First-principles data

## LaPRh₂Si₂ (I4/mmm)
MACE-MPA-0 (machine-learned potential) results
Voigt–Reuss–Hill shear modulus: 42.21 GPa
Young's modulus (Voigt–Reuss–Hill average): 111.1 GPa
C11: 179.6 GPa
C12: 102.5 GPa
C13: 49.23 GPa
C33: 160.6 GPa

## ordered Ga₀.₂Al₀.₈N (Imm2)
PBEsol results
Voigt–Reuss–Hill shear modulus: 115.7 GPa
Young's modulus (Voigt–Reuss–Hill average): 290.5 GPa
Poisson's ratio νH in the Hill approximation: 0.256
empirically predicted hardness HV: 17.47 GPa
longitudinal wave velocity of the polycrystalline aggregate: 9.555 km s⁻¹

## BrI₂K₃ (P-3m1)
HSE06 results
calculated minimum direct energy gap: 4.806 eV

## ScIr2NiB (P4/mmm)
HSE06 results
lowest Γ-point phonon frequency excluding acoustic modes (imaginary reported as negative): 109.1 cm⁻¹

## CdI2-type silicon(IV) sulfide
ωB97X results
calculated minimum direct energy gap: 7.589 eV

## ordered In₁.₅Al₁.₅NAs₂ (P3m1)
MACE-MPA-0 (machine-learned potential) results
remark: doubtful: the cell is unstable against strain in DFT
C11: -8.23 GPa
C12: 155.1 GPa
C13: 55.19 GPa
C33: 152.2 GPa
C44: 16.76 GPa

## ordered In₀.₅Ga₀.₅BN₂ (Amm2), uniaxial strain ∥ [010]: +3.6%
PET-OMat-S+D3(BJ) (machine-learned potential) results
volume: 9.5 Å³ per atom

## beryllium monoxide (Pm-3n), under 10 GPa pressure
r2SCAN results
lowest Γ-point phonon frequency excluding acoustic modes (imaginary reported as negative): 325.6 cm⁻¹
directionally averaged lattice thermal conductivity κL at 300 K: 70.66 W/m·K
directionally averaged lattice thermal conductivity at 300 K without isotope scattering: 70.83 W/m·K
experimental value: BeO (P63mc) at ambient pressure: thermal conductivity = 250 W/(m K) (substrate)